[r²SCAN linear response, Monte Carlo] α-MnTe (P63/mmc), transition: Néel: linear-response Néel temperature TN = 388 K; vs experiment: Néel temperature 307 K (NiAs (B8_1) type, from susceptibility maximum, resistivity and specific heat anomalies)